crystal, symmetry, theory, result
Ag2Au3Al2, C2/m, r2SCAN, bandgap calculated with spin–orbit coupling (SOC) 0.00 eV
IrPdZnGa, P4mm, r2SCAN, average Bader volume of Ir 18.3 Å³; average Bader volume of Pd 16.3 Å³; average Bader volume of Zn 10.5 Å³; average Bader volume of Ga 10.4 Å³
CuAl2-type Zr2Rh, -, r2SCAN, "optical dielectric constant (real part, 633 nm) 0.57; imaginary dielectric function ε2(633 nm) 26"
Zr3O3N2, Cm, r2SCAN, electron DOS mass mde 1.8 m_0; effective DOS Nc (T = 300 K) 5.9e+19 cm⁻³; ΔE to next CB 0.21 eV; hole effective mass 1.7 m_0; DOS effective mass m*_DOS (holes) 6.6 m_0; effective density of states in the valence band at 300 K 4.3e+20 cm⁻³